Simulation summary

## Ag$_2$CeBr$_8$ [C2/m, no. 12]
r2SCAN+rVV10 results
Ag 4d PDOS per atom integrated over occupied states: 9.8
mean energy of the filled silver 4d states measured from the valence band edge: -2.62 eV
Ce 5d PDOS per atom integrated over occupied states: 2.1
Ce 4f PDOS per atom integrated over occupied states: 1.0
mean energy of the filled cerium 4f states measured from the valence band edge: -1.04 eV
Br 4p PDOS per atom integrated over occupied states: 5.2

## Cr$_2$Ca$_2$O$_7$ [C2/m, no. 12]
r2SCAN+U results
effective mass of holes at 3° to the bc-plane normal: 6.3 m_0
hole effective mass at 3° from the c axis: 25 m_0
hole eff. mass (b direction): 26 m_0

## HfLa$_2$CaO$_6$ [R3, no. 146]
r2SCAN results
distance to the convex hull: 27 meV per atom
atomization energy per atom: 6.99 eV atom⁻¹
ρ$_{calc}$: 6.63 g/cm3
energy of formation including the spin-orbit interaction: -3.657 eV atom⁻¹

## ScZr2Ti [Pmmn]
r2SCAN results
E$_f$: 0.09 eV atom⁻¹

## Sn$_2$Sr$_3$O$_7$ [I4/mmm, no. 139]
r2SCAN results
m$_h$* (ab plane): 3.0 m_0
c-axis hole mass m$_h$,c: 1.1 m_0

## Sr$_4$Ge$_5$Si$_2$ [P2/m, no. 10]
r2SCAN results
optical reflectivity R at 450 nm: 47 %
optical reflectivity R at 550 nm: 45 %
optical reflectivity R at 633 nm: 43 %
optical reflectivity R at 650 nm: 43 %

## Ru$_4$VNb$_5$ [P4/mmm, no. 123]
r2SCAN results
density of states at the Fermi energy: 0.96 per eV per atom

## C$_{28}$H$_{32}$CdN$_2$O$_4$P$_2$S$_4$ [P-1, no. 2]
r2SCAN+rVV10 results
average Bader charge of S: -0.92 e

## HfPd6Cu [P4/mmm]
r2SCAN results
avg. Bader vol. (Hf): 12.1 Å³
avg. Bader vol. (Pd): 16.1 Å³
avg. Bader vol. (Cu): 11.8 Å³

## CoRh2Ir8 [C2/m]
r2SCAN results
avg. Bader vol. (Co): 9.3 Å³
avg. Bader vol. (Rh): 12.9 Å³
avg. Bader vol. (Ir): 14.7 Å³

## AgPbScF6 [P-31c]
r2SCAN results
EFG V$_{zz}$ (Ag): 3.64 ×10²¹ V/m²
η of the EFG at Ag: 0.00
EFG V$_{zz}$ (Pb): 2.98 ×10²¹ V/m²
η of the EFG at Pb: 0.00
EFG V$_{zz}$ (Sc): 0.55 ×10²¹ V/m²
η of the EFG at Sc: 0.00

## C$_{14}$H$_8$ClCuN$_4$ [P2/c, no. 13]
r2SCAN+rVV10 results
C–H nearest-neighbor distance: 1.08 angstrom
C–N nearest-neighbor distance: 1.32 angstrom
NN C–C separation: 1.38 angstrom
Cu–N nearest-neighbor distance: 2.02 angstrom
Cu–Cl nearest-neighbor distance: 2.28 angstrom

## Ga$_3$Rh$_4$La$_2$ [Cmce, no. 64]
r2SCAN results
Ga 4s PDOS per atom integrated over occupied states: 1.1
DOS-weighted average of E − E$_F$ over occupied Ga 4s states: -6.88 eV
Ga 4p PDOS per atom integrated over occupied states: 2.0
DOS-weighted average of E − E$_F$ over occupied Ga 4p states: -3.02 eV

## ZrCuF$_6$ [P-1, no. 2]
r2SCAN shifted to the HSE06 gap results
principal refractive index at 589 nm (48° from a): 1.46
RI at 589 nm (17° from the c axis): 1.48
principal refractive index at 589 nm (46° from a): 1.49

## Y2Pd4GaSn3 [P-4m2]
r2SCAN results
remark: metallic, and in good metals electrons carry most of the heat
B/G: 4.77
longitudinal speed of sound: 4.13 km/s
transverse speed of sound: 1.67 km/s
Debye sound velocity v$_D$: 1.89 km/s
Debye temperature: 205 K
minimum phonon thermal conductivity: 0.55 W m⁻¹ K⁻¹

## Np$_3$P$_4$ [I-43d, no. 220]
r2SCAN results
volume: 20.5 A^3/atom